DFT results

- Mo3Si (Pm-3n), Sn_Mo, rich limits set by the pure elements or spontaneous vacancies, ignoring other compounds: RPBE on r2SCAN geometries (remark: not checked against measurements) dissolution energy of Sn from bulk Sn (Mo-rich) 3.22 eV, dissolution energy of Sn from bulk Sn (Si-rich) 2.81 eV
- (111) face of bare aluminum, ordered monolayer of the carboxylic acid C7H5F9O2 (R-COOH → RCOO* + ½ H2, R = 1H,1H,2H,2H-perfluorohexyl), 3.63 molecules per nm², 1 per cell: rev-vdW-DF2 (remark: this kind of calculation missed its lab check; such tilts were far too large) angle between the chain axis and the surface normal 39 degrees
- diamond-cubic Ge (Fd-3m), nearest-neighbor C_Ge–Bi_Ge pair, in its lowest form at each charge: DFT-r2SCAN relaxation volume ΔV_rel of the +1 charge state, Fermi energy at the valence band edge -7.8 Å³, relaxation volume at charge +1, Fermi level at the bottom of the conduction band -0.4 Å³, slope of defect formation energy vs. (001) biaxial tensile strain, charge state +1, Fermi level at VBM 46 meV/%, strain derivative of the defect formation energy for uniaxial stress along [110] (tensile strain positive), charge state +1, EF at the VBM, minimum over defect orientations 15 meV/%, maximum strain derivative of the defect formation energy over orientations, uniaxial tension along [110], charge state +1, Fermi level at the VBM 30 meV/%
- monoclinic HfO2 (P21/c), N on O's site next to Ti on Hf's site, charge 0, spin 1/2, on the O site with 3 Hf at a mean 2.08 Å, about C1 symmetry, nucleus: Ti with 6 O at 1.87 to 2.29 Å and 1 N at 1.95 Å, part of the defect, 1.95 Å from the atom with the most spin: PBEsol on HSE06 geometries (remark: transition-metal guests' couplings missed their lab check; this charge is never the stable one) ⁴⁷Ti isotropic hyperfine coupling constant 3.57 MHz, ⁴⁷Ti anisotropic hyperfine coupling b (A∥ = a + 2b) -0.38 MHz
- substitutional Cu at the Ni site 1.4 Å below the Al-terminated NiAl(100) surface: RPBE on rescaled rev-vdW-DF2 geometries (remark: the same calculation in rev-vdW-DF2 missed its lab check on pure metals; the clean slab may be magnetic) substitution energy of Cu for Ni relative to solid Cu and ferromagnetic bulk Ni 0.86 eV
- beta-Si3N4 (P6_3/m), Ir_i, charge -2, spin 1/2, about C3h symmetry, nucleus: Si with 4 N at 1.71 to 1.74 Å, 3.98 Å from the atom with the most spin, mean of 6 alike: DFT-HSE06 (remark: this charge is never the stable one; the isotropic part lacks core polarization) ²⁹Si isotropic hf coupling (Axx + Ayy + Azz)/3 1.09 MHz, anisotropic HF interaction constant b for ²⁹Si (defined by A∥ = a + 2b) -0.34 MHz
- one Ta atom on a suspended 1H-MoS2 monolayer having a single upper-face S vacancy, with 4% biaxial tensile strain, where it lands from above, in a periodic sheet of 80 atoms: r2SCAN+rVV10 top filled electronic level, measured from the vacuum level on the side where the atom sits -5.60 eV, energy of the lowest unoccupied state referenced to the atom-side vacuum level -5.00 eV
- inward diffusion of H at the Ti(0001) surface, 1.9 H atoms/nm², from its most stable site up to 2.15 Å deep to that 2.15 to 4.3 Å deep: BEEF-vdW on rescaled rev-vdW-DF2 geometries (remark: the same calculation in rev-vdW-DF2 missed its lab check; magnetic, but relaxed without spin) overall ΔE‡ (no ZPE correction) 0.46 eV
- Sc2Al (P63/mmc), antisite disorder, long-range order parameter 0.01, where 1 is ordered and 0 random: DFT-PBEsol (remark: the lattice partly rebuilt itself on relaxing; a cell changed shape, which a film might not allow) density of states at the Fermi level 1.2 states/(eV atom), E − E_perfect per atom 0.159 eV/atom
- amorphous Ga2O3, O atom (bonded to 3 Ga; 3.32 Å from the defect) at interstitial H (charge -1; as H on metal; nearest metals Ga at 1.5 Å, Ga at 2.5 Å, Ga at 2.8 Å, Ga at 3.2 Å and Ga at 3.4 Å): DFT-r2SCAN (remark: such values missed their lab check; a learned potential made the glass; usually not the lowest form at this charge) C_Q (e²qQ/h) of ¹⁷O 5.91 MHz, ηQ 0.39
- alpha-Al2O3, nearest-neighbor O_i–La_Al pair, charge +2, spin 1, about C1 symmetry, nucleus: O with 4 Al at 1.86 to 2.02 Å, 4.81 Å from the atom with the most spin: DFT-HSE06 l = 1 component of the spin population in the atom's PAW sphere 0.083 electrons
- zinc-blende GaAs, Ti_Ga, charge 0, spin 1/2, about D2d symmetry, nucleus: Ga with 4 As at 2.45 to 2.46 Å, 4.04 Å from the atom with the most spin, mean of 8 alike: PBEsol on HSE06 geometries (remark: a mean over unlike nuclei or directions; another electronic state than HSE06's) spin density integrated over the atom's Voronoi cell 0.005 electrons
- the reaction IrCl(CO)3* + B* → Ir(CO)3* + BCl* on Ir(111) precovered with 21.3 B per nm², 1.03 nm² cell: rev-vdW-DF2 (remark: this method missed its lab check on clean surfaces' barriers; the surface itself rearranges; an adsorbed state may be short-lived; the search may have missed a lower arrangement of the layer) activation barrier from reactants adsorbed at infinite separation 1.02 eV
- α-Ga2O3 (R-3c) doped with Sb on 6.25% of the Ga sites (2.6×10²¹ cm⁻³), periodic array of neutral dopants, at the undoped r2SCAN lattice, no spin-orbit coupling: TASK on r2SCAN geometries (remark: not checked against measurements; one dopant per cell can't show mixed charge states) free carriers per dopant in the host bands 0.00
- adsorbed RhCl3 on RhAl(110) (mixed Al/Rh termination, C2H5 precoverage 4.9 nm⁻²), 1.01 nm² cell: r2SCAN+rVV10//rev-vdW-DF2 (remark: the same calculation in rev-vdW-DF2 missed its lab check on clean surfaces; an adsorbed state may be short-lived; it may split as it lands) weakening of adsorption relative to the clean surface (positive if weaker) 1.40 eV
- MoN (Pnma), P_i diffusion, at rest P takes a site of N and pushes that atom out, in the fastest direction, along [001]: r2SCAN+rVV10 + harmonic transition-state theory on rescaled r2SCAN geometries and vibrations (remark: not checked against measurements; the small cell strains the interstitial, raising its energy; the small cell strains the saddle, raising its energy; one saddle of the network is mostly a move of host atoms, with an assumed prefactor; a lower path may have been missed; most of the impurity would be trapped at vacancies, so a measured diffusivity would be lower; reaching this path from the most stable site may cost more) common logarithm of the diffusion constant in m² s⁻¹ at 100 °C -50.7, common logarithm of the diffusion constant in m² s⁻¹ at 400 °C -31.1, common logarithm of the diffusion constant in m² s⁻¹ at 800 °C -22.1, apparent activation energy of the diffusion coefficient at 400 °C 3.24 eV, log₁₀ of the diffusivity prefactor in m²/s at 400 °C -6.8